DFT results

## α-cristobalite SiO2(101) with 4.9 single silanols per nm², band of the wag of SiH2 bonded to two O (mixed with the Si-O stretch of OH bonded to Si; one mode per cell) at the reacting site after the step O-SiH3* + H2O → O-SiH2(OH)* + H2 (earlier: SiH3(NiPr2) binds at O-H and loses NiPr2 as HNiPr2), 1.6 nm² cell
DFT (PBEsol) results
remark: such values missed their lab check in r2SCAN+rVV10; the product may have lower forms
harmonic wavenumber: 892 cm-1

## otherwise H-covered Si(001)-2×1, with its top layer of Ge, band of the wag of H bonded to B and Ge (mixed with the rock of BH2 bonded to two Ge; twist of BH2 bonded to two Ge; one mode per cell) at the reacting site after the step B2H6(g) → BH3* + BH3(g) (at the two atoms of one dimer (bare Ge and bare Ge)), 2.4 nm² cell
rev-vdW-DF2 results
remark: the product may have lower forms
harmonic wavenumber: 383 cm-1